DFT results

r2SCAN+rVV10 predicts that F-adsorbed NiSi(010) (28.3 atoms/nm² on the bare surface, Pnma setting with b shortest) (cell area 1.13 nm²) (remark: a rebuilt layer, which a real surface needn't reach; from a provisional projection; the starting surface has a lower form) has a mean ICOHP of the intact Si–Ni back bonds before modification, for surface Si bonded to 3 F of the added atoms of -1.87 eV and a final-state average ICOHP of the unbroken back bonds to Ni of surface Si atoms having 3 added F neighbors of -1.87 eV.